Calculated properties

optB88-vdW//rev-vdW-DF2 run on dissociation of adsorbed BHN(CH₃)₂ into adsorbed BN(CH₃)₂ and H on Mo(111) (remark: the same calculation in rev-vdW-DF2 missed its lab check) finished: forward activation barrier from the adsorbed reactant = 0.25 eV
r2SCAN+rVV10//rev-vdW-DF2 run on dissociation of adsorbed NH₂N into adsorbed NHN and H on Ru(0001) (remark: the same calculation in rev-vdW-DF2 missed its lab check) finished: forward activation barrier from the adsorbed reactant = 1.13 eV